Computed values

* AlVO4 in C2/m: r²SCAN G-modulus 87.4 GPa, E 225 GPa, Poisson ratio (ν) 0.29, ρ 3.70 g/cm3, B 169 GPa, universal anisotropy factor A_U 0.29
* BaMn2TiSi2O10 in P21/m: r2SCAN+U CBM effective mass 4.60 m₀